| Compound | Symmetry | Functional | c33 [GPa] | c44 [GPa] | Isotropic Poisson ratio (VRH) | Longitudinal wave velocity of the polycrystalline aggregate [km s⁻¹] | Polycrystalline transverse sound velocity [km s⁻¹] | θD from elastic constants [K] |
|---|---|---|---|---|---|---|---|---|
| tetragonal NaCuS | P4/nmm | DFT (LDA) | 96.49 | 30.37 | 0.285 | 4.975 | 2.729 | 362.3 |